First-principles data

PBE predicts that NaTa2H7 (space group #63) has a ρ of 8.02 g/cc, a decomposition energy (negative if stable) of -59 meV atom⁻¹, a cohesive energy of 3.48 eV atom⁻¹ and a DOS(EF) of 0.19 per eV per atom.
r²SCAN gives NaScSbBr (space group #123) (NSP calculation) a ρ of 4.33 g/cc, a cohesive energy of 3.67 eV atom⁻¹ and a DOS(EF) of 0.07 per eV per atom.
r²SCAN+rVV10 predicts that TaSiI4Cl4 (space group #6) has a ρ of 4.06 g/cc, a decomposition energy (negative if stable) of 33 meV atom⁻¹ and a cohesive energy of 3.42 eV atom⁻¹.
PBEsol predicts that BaSrTe4 (space group #97) has a ρ of 5.75 g/cc.
r²SCAN gives NaLiSi3O7 (space group Pca21) a ρ of 2.47 g/cc, a decomposition energy (negative if stable) of 23 meV atom⁻¹ and a cohesive energy of 5.86 eV atom⁻¹.
r²SCAN predicts that NaSi2O4(OH) (space group Cc) has a ρ of 2.25 g/cc and a cohesive energy of 5.49 eV atom⁻¹.
r²SCAN gives LiTcIr2 (space group P-6m2) a ρ of 14.54 g/cc, a cohesive energy of 5.71 eV atom⁻¹ and a DOS(EF) of 0.56 per eV per atom.
PBE predicts that LiMnCoGe (space group #216) has a ρ of 6.76 g/cc, a decomposition energy (negative if stable) of 64 meV atom⁻¹, a cohesive energy of 3.76 eV atom⁻¹ and a DOS(EF) of 0.45 per eV per atom.